Computed values

1. trigonal Ge2V2Te5 [P-3m1], (0001) in-plane biaxial strain of -1%: rVV10 volume per atom 26.9 Å^3/atom
2. hcp silver [P63/mmc], initially HCP: GGA-PBE (remark: doubtful) Fermi velocity averaged over the Fermi surface 12.96 10⁵ m/s
3. Ti2N2O [Cmc21]: r²SCAN theoretical Eg (direct) 2.537 eV
4. tetragonal Li2TaVO6 [P4/m]: r²SCAN theoretical Eg 1.09 eV